DFT results

AgTeSe$_3$ (C2/m)
functional: r²SCAN+rVV10
elastic constant C$_{46}$: 5.3 GPa

C22H22MnN8O6S2 (P-1)
functional: r²SCAN+rVV10
elastic constant C$_{11}$: 17.9 GPa
elastic constant C$_{12}$: 7.1 GPa
elastic constant C$_{13}$: 10.2 GPa
elastic constant C$_{22}$: 29.7 GPa
elastic constant C$_{23}$: 13.7 GPa
elastic constant C$_{33}$: 29.6 GPa